Simulation summary

Y$_{2}$SbO$_{2}$ (I4/mmm, no. 139) was studied in r²SCAN, where its λ at the reflectance dip equals 510 nm and its dip reflectivity R$_{dip}$ equals 8 %.
Within r²SCAN, Ni$_{19}$Dy$_{3}$B$_{10}$ (C2/m, no. 12) is found to have a nearest-neighbour spacing d(B–B) of 1.80 Å, a shortest Ni–B distance of 2.02 Å, a shortest Dy–Ni distance of 2.75 Å and a shortest Dy–B distance of 2.77 Å.
Within r²SCAN, Ag$_{5}$Br$_{2}$F$_{5}$ (P-1, no. 2) is found to have a separation of the two highest valence bands in the VBM spin channel of 0.00 eV.
In$_{2}$Rh$_{3}$Mg (Cmmm, no. 65) was studied in r²SCAN, where its R at λ = 450 nm equals 49 %, its R at λ = 550 nm equals 54 %, its R at λ = 633 nm equals 55 % and its R at λ = 650 nm equals 55 %.
Within r²SCAN, FeMgP (P4/nmm, no. 129) is found to have a principal EFG component V$_{zz}$ at the P site of 0.55 ×10²¹ V/m² and an EFG asymmetry parameter η at the P site of 0.00.
SnLiNaSe$_{2}$ (C2/m, no. 12) was studied in r2SCAN+rVV10, where its absolute value of eQV_zz/h at the lithium nucleus equals 0.039 MHz, its highest ν$_{NQR}$(Li) equals 0.020 MHz, its principal EFG component V$_{zz}$ at the Sn site equals -14.7 ×10²¹ V/m² and its EFG asymmetry parameter η at the Sn site equals 0.16.
Ir$_{2}$RuSc$_{3}$ (P-3m1, no. 164) was studied in r²SCAN, where its C11 equals 281 GPa, its C12 equals 115 GPa, its C13 equals 120 GPa, its C33 equals 277 GPa, its C44 equals 87.5 GPa and its C14 equals 6.4 GPa.
BeNi$_{2}$Si$_{2}$ (P-3m1, no. 164) was studied in r²SCAN, where its shortest Ni–Si distance equals 2.26 Å and its shortest Ni–Be distance equals 2.29 Å.
Within r2SCAN+rVV10, Rb$_{4}$As$_{3}$ (Cmcm, no. 63) is found to have a calculated smallest direct band-gap energy E$_{g}$,dir of 0.31 eV.
Eu(SH)Br (P63mc) was studied in r2SCAN+rVV10, where its total magnetic moment per atom equals 1.75 μB/atom.
TbIrSi (Pnma) was studied in r²SCAN, where its Im ε$_{inter}$ at ħω = 0.5 eV equals 27, its Im ε$_{inter}$ at ħω = 0.75 eV equals 23, its Im ε$_{inter}$ at ħω = 1 eV equals 22, its Im ε$_{inter}$ at ħω = 1.25 eV equals 24, its Im ε$_{inter}$ at ħω = 1.5 eV equals 20 and its Im ε$_{inter}$ at ħω = 2 eV equals 13.
Within r2SCAN+U, Mn$_{3}$Cr$_{4}$CmO$_{12}$ (Im-3, no. 204) is found to have a Bader volume averaged over Mn sites of 8.9 Å³, a Bader volume averaged over Cr sites of 7.4 Å³, a Bader basin volume averaged over Cm sites of 15.3 Å³ and a Bader volume averaged over O sites of 10.9 Å³.
C14H10ClNO6 (P-1) was studied in r2SCAN+rVV10 shifted to the HSE06 gap, where its refractive index at 589 nm in a direction 45° from the b axis equals 1.49, its 589 nm refractive index along an indicatrix axis inclined at 16° to a equals 1.91 and its 589 nm refractive index for polarization 43° off the c-axis equals 2.12.
Within r²SCAN, Tl2CaCdF6 (P4/mmm) is found to have a principal EFG component V$_{zz}$ at the Cd site of -2.13 ×10²¹ V/m² and an EFG asymmetry parameter η at the Cd site of 0.00.
AlBa$_{3}$O$_{4}$F (Pnma, no. 62) was studied in r2SCAN shifted to the HSE06 gap, where its refractive index along the a axis at 589 nm equals 1.84, its refractive index n$_{b}$ at 589 nm equals 1.84 and its refractive index n$_{c}$ at 589 nm equals 1.82.
Within r²SCAN, Ga$_{2}$AuPtLa (P4/nmm, no. 129) is found to have a real part ε$_{1}$ of the complex permittivity for 633 nm light of -4.9 and an ε$_{2}$ at 633 nm of 17.